Computed values

1. In4SnSe4 (space group Pa-3): r2SCAN+rVV10 K_0 30 GPa
2. triclinic KNd(SO4)2 (space group P-1, triclinic): r2SCAN+rVV10 K_0 58 GPa
3. In3CrF6 (space group R-3): r2SCAN K_0 25 GPa
4. TaNiPt2 (space group Pmmn): r2SCAN K_0 271 GPa
5. monoclinic CaTeO3 (space group P2_1, monoclinic): r2SCAN K_0 29 GPa
6. orthorhombic Tl3Pb4Bi (space group Pmna, orthorhombic): r2SCAN+rVV10 K_0 43 GPa
7. monoclinic BiInO4 (space group P2_1/c, monoclinic): r2SCAN K_0 152 GPa
8. hexagonal BaCeN2 (space group P6_3/mmc, hexagonal): r2SCAN+rVV10 K_0 117 GPa
9. L21 ScPd2In: r2SCAN K_0 133 GPa
10. monoclinic Cd2Sn2SbAs3 (space group C2, monoclinic): r2SCAN+rVV10 K_0 54 GPa
11. cubic Ca2Pd6Be (space group Fm-3m, cubic): r2SCAN K_0 112 GPa
12. rhombohedral MgHfO3 (space group R3c, rhombohedral): r2SCAN+rVV10 K_0 174 GPa
13. monoclinic Ti6CN3 (space group P2_1/m, monoclinic): r2SCAN K_0 214 GPa
14. tetragonal ZnBeO2 (space group I-42d, tetragonal): r2SCAN K_0 183 GPa
15. CaTi3O7 (space group Pnma): r2SCAN+rVV10 K_0 42 GPa
16. tetragonal TaIr8 (space group I4/mmm, tetragonal): r2SCAN K_0 359 GPa
17. Ho3Cu6Sn5 (space group Immm): r2SCAN K_0 96 GPa
18. RbAg2AsS4 (space group I222): r2SCAN+rVV10 K_0 29 GPa
19. CrB-type ScGa: r2SCAN K_0 83 GPa
20. triclinic AlW3O8 (space group P-1, triclinic): r2SCAN+U K_0 224 GPa
21. YSb3Se6 (space group P21/m): r2SCAN+rVV10 K_0 33 GPa
22. rhombohedral Sc2GeI2 (space group R-3m, rhombohedral): r2SCAN+D4 K_0 28 GPa
23. orthorhombic Cu3Se2S (space group Cmcm, orthorhombic): r2SCAN K_0 77 GPa
24. monoclinic GaAlTe3 (space group Cc, monoclinic): r2SCAN K_0 27 GPa